Calculated properties

Compound; Symmetry; Case; Functional; Remark; Result
tetragonal La₂InGe₂; #127; Hg-for-In substitution (Hg_In), 1 in 6; hybrid DFT (HSE06); -; electronic density of states near the Fermi level (within about 0.4 eV) 0.373 states/eV per atom
rhombohedral In₃Se₂S₂; #160; P-for-S substitution (P_S) (site 1 of 2), 1 in 8; DFT (r2SCAN); -; "lattice parameter a 7.968 Å; cell parameter along the c axis 19.93 Å; average distance from the dopant site to its 4 nearest neighbors 2.582 Å; relative change in mean atomic volume 0.872 %"
trigonal SrLa₂; #164; (101̄0)-oriented surface, 6.6 Å film; HSE12s; -; calculated E_gap 0.00 eV
CoRh3Ni4Cu6; Pm; -; BEEF-vdW; doubtful: it includes the strain energy of another functional's geometry; E_mix (ref. Co₂Ni₂Cu₃ and Rh₂Ni₂Cu₃, both R3̄m) 3.130 meV per atom
MnHg3Se4; P-43m; -; hybrid DFT (HSE06); -; largest atomic spin magnetic moment 4.477 Bohr magnetons
Rb3NaRu2O8; P-3m1; N substituting for O (2-fold site), 1 in 24; DFT (PBEsol); -; "calculated max. energy gap near EF 0.303 eV; calculated HOMO-LUMO gap 0.000 eV"
Sn2PbSi3C4Ge2; P1; -; DFT (r2SCAN); -; "density ρ 5.923 g/cm3; mean NN distance 2.063 Å; lattice parameter a 6.158 Å; lattice parameter b 6.168 Å; cell parameter along the c axis 6.384 Å; mean Sn–neighbor distance (4 nearest neighbors) 2.396 Å"
hexagonal CoGa₂Al₆; #189; (101̄0)-oriented surface, 5.9 Å film; r2SCAN+rVV10; -; electronic density of states near the Fermi level (within about 0.2 eV) 0.459 states/eV per atom
trigonal Ca₂Pd₆As₃; #157; neutral As-on-Pd antisite defect (As_Pd) (10-fold site), 33-atom cell; DFT (r2SCAN); -; "average outward movement of the atoms coordinating the defect site 0.006 Å; greatest distance moved by any host atom 0.147 Å"
CuPS3; P42/mnm; Se substituting for S (2-fold site), 1 in 24; DFT (r2SCAN); -; substitutional energy 0.29 eV
Ba3Cu3Si2; R-3m; neutral H interstitial, 32-atom cell, from the pure elements; PET-OMat-S (machine-learned potential); -; defect formation enthalpy ΔHf -0.16 eV
monoclinic BaMgAl₂; #12; -; PET-OMAD-S (machine-learned potential); -; K0 32 GPa
NbNi2; I4/mmm; neutral Nb vacancy, 27-atom cell, Ni-rich; hybrid DFT (HSE06); doubtful: it includes the strain energy of another functional's geometry; defect formation enthalpy ΔHf 3.64 eV
V15Rh; Pm-3m; -; optB88-vdW; -; electronic density of states near the Fermi level (within about 0.4 eV) 1.447 states/eV per atom
rhombohedral K₂TlSbCl₆; #146; Bi-for-Sb substitution (Bi_Sb), 1 in 4; RS-DDH; -; "calculated max. energy gap near EF 4.410 eV; calculated HOMO-LUMO gap 4.410 eV"
monoclinic VNb₂TaO₈; #10; Sc-for-Nb substitution (Sc_Nb), 1 in 4; hybrid DFT (HSE06); -; "electronic density of states near the Fermi level (within about 0.4 eV) 0.053 states/eV per atom; DOS spin polarization near EF 59.30 %; net magnetic moment of the simulation cell (spin only) 6 Bohr magnetons; largest atomic spin magnetic moment 1.917 Bohr magnetons"
hexagonal LiSrP; #194; (112̄0)-oriented surface, 6.5 Å film; TASK; -; electron affinity 1.11 eV
hexagonal Ba₅Cd₆; #187; -; hybrid DFT (HSE06); -; calculated E_gap 0.00 eV
TiP-type molybdenum monocarbide; -; In-for-Mo substitution (In_Mo) (site 1 of 2), 1 in 16; DFT (PBEsol); -; electronic density of states near the Fermi level (within about 0.4 eV) 0.427 states/eV per atom
tetragonal Ti₂TaMn; #123; -; hybrid DFT (HSE06); doubtful: it includes the strain energy of another functional's geometry; ΔEf 0.23 eV/atom
Ti6CoSb2; P-62m; -; DFT (r2SCAN); -; "lattice parameter a 7.279 Å; cell parameter along the c axis 3.392 Å"
triclinic MgSb₂P₂O₁₀; #1; Ge-for-P substitution (Ge_P) (site 1 of 2), 1 in 6; hybrid DFT (HSE06); -; "calculated max. energy gap near EF 1.537 eV; calculated HOMO-LUMO gap 1.125 eV; net magnetic moment of the simulation cell (spin only) 1 Bohr magnetons"
orthorhombic CdGaNO; #29; (100)-oriented surface, 11.6 Å film; DFT (LDA); -; electron affinity 5.00 eV
rhombohedral ScCuOS; #166; (112̄0)-oriented surface, 7.2 Å film; DFT (r2SCAN); -; electron affinity 3.78 eV
monoclinic Pd₈Au₃; #12; Ag-for-Au substitution (Ag_Au) (next to 12 Pd), 1 in 9; DFT (r2SCAN); -; substitutional energy 0.11 eV
orthorhombic Fe₃Pd₅; #65; -; WC; -; "electronic density of states near the Fermi level (within about 0.4 eV) 0.820 states/eV per atom; DOS spin polarization near EF -59.31 %; largest atomic spin magnetic moment 3.111 Bohr magnetons"
hexagonal Nb₂Fe₃Co; #194; Al-for-Fe substitution (Al_Fe), 1 in 18; BEEF-vdW; doubtful: it includes the strain energy of another functional's geometry; substitutional energy -0.75 eV
In3Al2Sb5; Imm2; (100) surface, 4.5 Å film; HSEsol; -; calculated E_gap 1.78 eV
tetragonal Ta₂Pt₉In; #123; Mo-for-Ta substitution (Mo_Ta), 1 in 4; DFT (r2SCAN); -; "electronic density of states near the Fermi level (within about 0.4 eV) 0.450 states/eV per atom; DOS spin polarization near EF 26.67 %; net magnetic moment of the simulation cell (spin only) 2.66 Bohr magnetons; largest atomic spin magnetic moment 1.809 Bohr magnetons"
Sr2IrGaO6; C2/m; neutral O interstitial, 30-atom cell; DFT (PBEsol); doubtful; DOS spin polarization near EF -10.59 %
orthorhombic Ba₃SrPBr₅; #44; -; DFT (r2SCAN); -; average electron effective mass 0.53 m_0
tetragonal TaNb₂W₅; #139; neutral vacant W site (Va_W) (next to 4 Nb, 2 Ta and 2 W), 32-atom cell, from the pure elements; r2SCAN+SOC; doubtful: it includes the strain energy of another functional's geometry; defect formation enthalpy ΔHf 3.52 eV